According to r2SCAN, tetragonal Co2Pd5Cu [I4/mmm] has a density of states within about 0.2 eV of the Fermi level of 0.777 states/eV per atom, a spin polarisation near the Fermi level of -49.08 % and a largest spin moment on one atom of 2.215 μB.